First-principles data

Compound; observed; Method; Remark; Result
HfC contact to BP(110); -; r2SCAN with HSE06 band edges; "this method failed a lab check: a barrier's change between two contacts on one III–V crystal; this method failed a lab check: a barrier's change between two nitrides or other such compounds on Si or Ge"; "E_c − E_F at the interface 1.24 eV; E_F − E_v at the interface 0.708 eV"
film of Cu(111) on BAs(111)B; -; r2SCAN+rVV10 with HSE06 band edges; this method failed a lab check: a barrier's change between two metals on one substrate; "E_c − E_F at the interface 1.64 eV; E_F − E_v at the interface 0.117 eV"
Ti contact to Ge(110); Ti on Ge: Schottky barrier for electrons 0.56 eV (n-type); r2SCAN with HSE06 band edges; -; "E_c − E_F at the interface 0.526 eV; E_F − E_v at the interface 0.126 eV"
V on ZnSe(001); -; r2SCAN with HSE06 band edges; "this method failed a lab check: a barrier's change between two contacts on one III–V crystal; this method failed a lab check: a barrier's change between two nitrides or other such compounds on Si or Ge"; "E_c − E_F at the interface 1.17 eV; E_F − E_v at the interface 1.12 eV"
a-Al0.5Y0.5O1.29N0.14/GaN stack; -; r2SCAN with hybrid band edges; "a learned potential made the glass; this method failed a lab check: barrier for electrons"; electron tunneling barrier 1.73 eV
P63/mmc MnSb(10-10) on Pm-3m BaZrO3(100), fit 2; -; r2SCAN+rVV10 with HSE06 band edges; this method failed a lab check: a barrier's change between two metals on one substrate; "E_c − E_F at the interface 1.78 eV; E_F − E_v at the interface 2.89 eV"
graphite/1L WSe2 contact; -; r2SCAN+rVV10 with HSE06 band edges; this method failed a lab check: a barrier's change between two contacts, against spectra; "E_c − E_F at the interface 1.02 eV; E_F − E_v at the interface 0.728 eV"
film of Ti3O(10-10) on MgPdF6(01-12); -; r2SCAN+rVV10 with HSE06 band edges; this method failed a lab check: a barrier's change between two metals on one substrate; "E_c − E_F at the interface 1.14 eV; E_F − E_v at the interface 3.09 eV"
zircon-type ZrSiO4(101) covered by TiN(001); -; r2SCAN+rVV10 with HSE06 band edges; -; E_c − E_F at the interface 2.31 eV
film of FeCo(110) on Si2CN4(100); -; r2SCAN+rVV10 with HSE06 band edges; this method failed a lab check: a barrier's change between two metals on one substrate; "E_c − E_F at the interface 3.12 eV; E_F − E_v at the interface 2.65 eV"
P6/mmm YSi2(10-10) on P63/mmc BN(0001); -; r2SCAN+rVV10 with HSE06 band edges; this method failed a lab check: a barrier's change between two metals on one substrate; "E_c − E_F at the interface 3.15 eV; E_F − E_v at the interface 2.37 eV"
film of cubic TaN(100) on SrZnO2(101); -; r2SCAN+rVV10 with HSE06 band edges; this method failed a lab check: a barrier's change between two metals on one substrate; "E_c − E_F at the interface 0.336 eV; E_F − E_v at the interface 3.52 eV"
GdSi on BeTe(110); -; r2SCAN with HSE06 band edges; "this method failed a lab check: a barrier's change between two contacts on one III–V crystal; this method failed a lab check: a barrier's change between two nitrides or other such compounds on Si or Ge; 4f levels left out"; "E_c − E_F at the interface 1.36 eV; E_F − E_v at the interface 1.05 eV"
P6/mmm LaCu2(10-11) on Fm-3m NaCl(100); -; r2SCAN+rVV10 with HSE06 band edges; this method failed a lab check: a barrier's change between two metals on one substrate; "E_c − E_F at the interface 1.51 eV; E_F − E_v at the interface 5.18 eV"
Fm-3m TaN(100) on C2/m In2Si2O7(110); -; r2SCAN+rVV10 with HSE06 band edges; this method failed a lab check: a barrier's change between two metals on one substrate; "E_c − E_F at the interface 0.526 eV; E_F − E_v at the interface 4.25 eV"
film of NbAs2(20-1) on MgO(100); -; r2SCAN+rVV10 with HSE06 band edges; this method failed a lab check: a barrier's change between two metals on one substrate; "E_c − E_F at the interface 4.95 eV; E_F − E_v at the interface 1.74 eV"
film of Au(110) on CaS(100), fit 2; -; r2SCAN+rVV10 with HSE06 band edges; this method failed a lab check: a barrier's change between two metals on one substrate; "E_c − E_F at the interface 1.30 eV; E_F − E_v at the interface 2.09 eV"
film of Ti3Se4(10-10) on BeS(110); -; r2SCAN+rVV10 with HSE06 band edges; this method failed a lab check: a barrier's change between two metals on one substrate; "E_c − E_F at the interface 0.892 eV; E_F − E_v at the interface 3.19 eV"
Hf-terminated orthorhombic perovskite-type SrHfO3(101) covered by Ta(110); -; r2SCAN+rVV10 with HSE06 band edges; -; E_c − E_F at the interface 1.91 eV
NbS2/1L InSe contact; -; r2SCAN+rVV10 with HSE06 band edges; this method failed a lab check: a barrier's change between two contacts, against spectra; "E_c − E_F at the interface 1.81 eV; E_F − E_v at the interface 0.598 eV"
film of Zr(0001) on AlN(0001)B, fit 4; -; r2SCAN+rVV10 with HSE06 band edges; this method failed a lab check: a barrier's change between two metals on one substrate; "E_c − E_F at the interface 1.31 eV; E_F − E_v at the interface 4.33 eV"
Ca2N/1L phosphorene contact; -; r2SCAN+rVV10 with HSE06 band edges; "the sheet didn't stay whole; this method failed a lab check: a barrier's change between two contacts, against spectra"; "E_c − E_F at the interface 0.338 eV; E_F − E_v at the interface 1.18 eV"
monolayer GaSe on Ga(010); -; r2SCAN+rVV10 with HSE06 band edges; this method failed a lab check: a barrier's change between two contacts, against spectra; "E_c − E_F at the interface 1.03 eV; E_F − E_v at the interface 1.96 eV"
monolayer α-In2Se3 (tetrahedral In down) on Cd(0001); -; r2SCAN+rVV10 with HSE06 band edges; this method failed a lab check: a barrier's change between two contacts, against spectra; "E_c − E_F at the interface 0.0850 eV; E_F − E_v at the interface 1.45 eV"
film of VTc(100) on SnF4(001); -; r2SCAN+rVV10 with HSE06 band edges; this method failed a lab check: a barrier's change between two metals on one substrate; "E_c − E_F at the interface -0.250 eV; E_F − E_v at the interface 5.79 eV"
P63/m Ti3Se4(10-10) on F-43m BeSe(110); -; r2SCAN+rVV10 with HSE06 band edges; this method failed a lab check: a barrier's change between two metals on one substrate; "E_c − E_F at the interface 0.971 eV; E_F − E_v at the interface 2.36 eV"
ZrO2(−111) (baddeleyite type) covered by Pb(111); -; r2SCAN+rVV10 with HSE06 band edges; -; E_c − E_F at the interface 1.20 eV
film of LaGa2(0001) on AlGaN2(100) [wurtzite (11-20)]; -; r2SCAN+rVV10 with HSE06 band edges; this method failed a lab check: a barrier's change between two metals on one substrate; "E_c − E_F at the interface 2.28 eV; E_F − E_v at the interface 2.11 eV"
film of Pt(100) on AlSb(100); Pt on AlSb: Schottky barrier for holes 0.58 eV (p-type); r2SCAN+rVV10 with HSE06 band edges; this method failed a lab check: a barrier's change between two metals on one substrate; "E_c − E_F at the interface 1.33 eV; E_F − E_v at the interface 0.227 eV"
film of MoP(10-11) on TiO2(100) (P42/mnm); -; r2SCAN+rVV10 with HSE06 band edges; this method failed a lab check: a barrier's change between two metals on one substrate; "E_c − E_F at the interface 0.521 eV; E_F − E_v at the interface 2.85 eV"
film of Pd13Te3(100) on KCl(100); -; r2SCAN+rVV10 with HSE06 band edges; this method failed a lab check: a barrier's change between two metals on one substrate; "E_c − E_F at the interface 2.45 eV; E_F − E_v at the interface 4.15 eV"
monolayer PtSe2 on Re(0001); -; r2SCAN+rVV10 with HSE06 band edges; this method failed a lab check: a barrier's change between two contacts, against spectra; "E_c − E_F at the interface 1.02 eV; E_F − E_v at the interface 0.718 eV"